DFT results

missing O atom with H added, near the boundary of amorphous SiO2 on amorphous InGaZnO4 (model 2), 3.2 Å into the amorphous InGaZnO4 from interface 1 | HSE06 (remark: one site in one model; a nearby site is lower; a lower state of another sort isn't counted; a lower structure may be missing; the passivant doesn't stay bonded at the defect; includes a wider rearrangement of the stack; an unsure charge correction; not checked against measurements) | E_reaction (passivation, H2 reservoir) at EF = E_midgap of amorphous InGaZnO4, negative for exothermic: -3.36 eV